First-principles data

With rMS-RPBEl, we obtain for Ag substituting for Ca in Ca2TeF2 [I4/mmm] (1 in 10) (remark: doubtful: it includes the strain energy of another functional's geometry) a substitution energy E_sub of 4.14 eV. With SCAN+rVV10, we obtain for a Sc-for-Zr substitution in zirconium ruthenium iodide ZrRuI6 [P31m] (site fraction 1/6) (remark: doubtful: it includes the strain energy of another functional's geometry) a substitution energy E_sub of -0.07 eV. With r²SCAN, we obtain for a Pb-for-Al substitution (site 3 of 3) in ZrGa2-type TiAl2 (site fraction 1/24) a substitution energy E_sub of 1.59 eV. Calculations on a Cl-for-O substitution (site 1 of 2) in manganese iron molybdenum oxide Mn2FeMoO6 [R3] (site fraction 1/24) with GGA-PBEsol (remark: doubtful) yield a substitution energy E_sub of 3.10 eV. With r²SCAN, we obtain for a Si-for-C substitution in titanium chromium carbide TiCrC2 [P63/mmc] (site fraction 1/16) a substitution energy E_sub of 2.84 eV. With HSE06, we obtain for Te substituting for Sb (site 4 of 4) in In3AlSb4 [R3m] (1 in 16) (remark: doubtful: it includes the strain energy of another functional's geometry) a substitution energy E_sub of 0.37 eV. Calculations on a Si-for-P substitution in AcZnPO [P4/nmm] (site fraction 1/8) with SevenNet-0 (machine-learned potential) yield a substitution energy E_sub of 1.49 eV. With r²SCAN, we obtain for Ca substituting for Nd in NdP [Fm-3m] (1 in 16) (remark: doubtful) a substitution energy E_sub of 1.66 eV. With r²SCAN, we obtain for Br substituting for Te (site 1 of 2) in La8PtAs3Te4 [R-3m] (1 in 8) a substitution energy E_sub of 0.19 eV. With r²SCAN, we obtain for a Cu-for-Zn substitution (site 2 of 3) in Ba-Zn-In-Sn compound Ba2Zn4In3Sn [C222] (site fraction 1/12) (remark: doubtful) a substitution energy E_sub of 0.48 eV. With SevenNet-0 (machine-learned potential), we obtain for an Au-for-Ru substitution in W-Ru-Ni compound WRuNi2 [I-4m2] (site fraction 1/8) a substitution energy E_sub of 0.86 eV. Calculations on Te substituting for S (next to 2 Ca and 4 Ge) in Ca3GeS4 [Pmm2] (1 in 16) with MACE-MPA-0 (machine-learned potential) yield a substitution energy E_sub of 0.80 eV. With r²SCAN+SOC, we obtain for a Ge-for-Al substitution (next to 8 Al and 4 Zr) in Zr-Ti-Al compound ZrTi2Al5 [I4/mmm] (site fraction 1/25) a substitution energy E_sub of 0.19 eV. With r²SCAN+rVV10+SOC, we obtain for a Pb-for-In substitution (site 2 of 2) in lanthanum indium nitride La9In3N2 [P-3m1] (site fraction 1/6) (remark: doubtful: it includes the strain energy of another functional's geometry) a substitution energy E_sub of -0.39 eV. Calculations on an I-for-S substitution (site 5 of 10) in ordered W0.8Mo0.2S2 [R3m] (site fraction 1/30) with r²SCAN+D3(BJ) yield a substitution energy E_sub of 2.21 eV. With HSE06, we obtain for Ga substituting for Al (next to 2 Al, 4 B and 8 Ru) in Ru4Al3B2 [P4/mmm] (1 in 12) a substitution energy E_sub of 1.39 eV. With N12, we obtain for Ti substituting for Hf in Hf2Zn [I4/mmm] (1 in 18) a substitution energy E_sub of 0.16 eV. Calculations on a Cu-for-Au substitution (3-fold site) in Sr-Au-Al compound Sr3Au4Al2 [C2/m] (site fraction 1/12) with r²SCAN+D3(BJ)+SOC (remark: doubtful: it includes the strain energy of another functional's geometry) yield a substitution energy E_sub of 1.46 eV. Calculations on a Sb-for-Nb substitution (site 2 of 2) in tantalum niobium molybdenum sulfide TaNb2MoS8 [P1] (site fraction 1/4) with HSE06 (remark: doubtful: it includes the strain energy of another functional's geometry) yield a substitution energy E_sub of 5.40 eV. Calculations on Pb substituting for Ge (4-fold site) in YPt2Ge2 [Cmme] (1 in 12) with GGA-PBEsol yield a substitution energy E_sub of 1.41 eV. With TM, we obtain for Hf substituting for In in wolframite-type InVO4 [P2/c] (1 in 4) (remark: doubtful: it includes the strain energy of another functional's geometry) a substitution energy E_sub of -5.30 eV. Calculations on a Hg-for-Al substitution in Mn-Ir-Al compound MnIr3Al2 [P-3m1] (site fraction 1/12) with GGA-PBEsol yield a substitution energy E_sub of 3.58 eV. With GGA-PBEsol, we obtain for Mg substituting for Sc in ScAs [P63/mmc] (1 in 16) a substitution energy E_sub of 2.12 eV. With r²SCAN+rVV10, we obtain for a S-for-I substitution (next to 3 Cs, 1 In and 2 Rb) in cesium rubidium indium iodide Cs2RbInI4 [P2/m] (site fraction 1/16) (remark: doubtful: it includes the strain energy of another functional's geometry) a substitution energy E_sub of 1.67 eV.